First-principles data

## Ta₃B₄ in #71
BEEF-vdW results
E_f: -0.78 eV/atom

## C5FeS5 in C2/c
DFT (LDA) results
E_f: 0.75 eV/atom